Cu3Sn in P6_3/mmc
functional: BEEF-vdW
remark: doubtful: it includes the strain energy of another functional's geometry
formation energy: 0.03 eV per atom
experiment: Cu3Sn (ε): formation enthalpy = -30 kJ/mol

InAgCu6Ni4Sn4 in C2/m
functional: DFT-PBEsol
formation energy: -0.05 eV per atom

TaVN in P3m1
functional: DFT (r2SCAN)
formation energy: -0.94 eV per atom

MnGa2O4 in C2/m
functional: BEEF-vdW
remark: not the ground state; doubtful: it includes the strain energy of another functional's geometry
formation energy: -1.68 eV per atom